First-principles data

Q: What does HSE06, with r²SCAN's spin-orbit correction give for Ca2AsI [R-3m] (light: 450, lifetime: 1, gap: HSE06, bands: semilocal)?
A: The theoretical band-gap energy (Eg) in the PV cell is 2.20 eV.

Task: estimate the HSE06, with r²SCAN's spin-orbit correction and a shift set by hand result for Bi2Mg10Te7 [C2] (light: 520, lifetime: 1, gap: HSE06, bands: semilocal, shift: -0.2) (remark: with an input set by hand).
Answer: theoretical band-gap energy (Eg) in the PV cell 1.71 eV

Q: What does HSE06, with r²SCAN's spin-orbit correction give for RhSCl [P63mc] (light: 405, lifetime: 1, gap: HSE06, bands: semilocal)?
A: The theoretical band-gap energy (Eg) in the PV cell is 2.52 eV.

Task: estimate the HSE06, with r²SCAN's spin-orbit correction result for Al4SbAs3 [P-43m] (light: 638, lifetime: 1, gap: HSE06, bands: semilocal).
Answer: theoretical band-gap energy (Eg) in the PV cell 1.22 eV